Computed values

Compound	Case	Theory	Remark	Indium-115 quadrupolar coupling C_Q [MHz]
amorphous InGaZnO$_4$ quenched at 270 K/ps	In atom (bonded to 6 O; 3.61 Å from the defect) at interstitial H (charge -1; as H on metal; nearest metals In at 1.8 Å, In at 1.9 Å, In at 2.6 Å, Zn at 3.2 Å and In at 3.6 Å)	LAK on r²SCAN geometries	such values missed their lab check, which had only other elements; a learned potential made the glass; usually not the lowest form at this charge	-92